First-principles data

* Pt3In2S2 (space group R-3m): r²SCAN net spin moment 0.0 μB/atom